At the derived from the RPA on formation and cohesion (on PBEsol's orbitals) level, rhombohedral KNa₅Bi₂ (R-3m) shows a formation energy per Na atom by the RPA of -0.77 eV.